Calculated properties

r²SCAN run on La2 Mg1 O4 (100) [Pbcm] finished: surface energy σ = 1.13 J m⁻²
r²SCAN run on Al1 B12 Li1 Mg2 Y2 (211) [Pmm2] finished: surface energy σ = 1.91 J m⁻²